DFT results

bare MgO (100) substrate, surface Mg atom (bonded to 5 O; level with the surface's top heavy atom; one of 16 alike) by r2SCAN ΔSCF on r2SCAN+rVV10 geometries → XPS chemical shift of Mg 2p3/2 from the substrate component 0.73 eV, Mg 2p3/2 initial-state shift vs. the substrate line 0.47 eV, ΔBE_final(Mg 2p3/2) vs. substrate peak 0.26 eV
(101)-oriented α-cristobalite SiO₂ with a single-silanol surface concentration of 4.9 × 10¹⁴ cm⁻², Mg atom (in C5H5Mg; bonded to 5 C, and to 2 O of the surface) of the adsorbed product of the step O-H* + MgCp2 → O-Mg(C5H5)* + CpH, coverage 0.61 per nm² by PBEsol ΔSCF on r2SCAN+rVV10 geometries (remark: not checked against measurements; the product may have lower forms) → core-level Mg 2p3/2 binding-energy shift (relative to Mg bonded to 10 C in gaseous MgCp2) -0.19 eV